First-principles data

DFT (r2SCAN) run on In segregated at the Σ7 (21-30)[0001] symmetric tilt grain boundary in hcp Ru, one solute atom per 0.61 nm² (remark: this method missed its lab check) finished: segregation energy from a substitutional site in bulk Ru (negative if bound) (most stable site) = -1.81 eV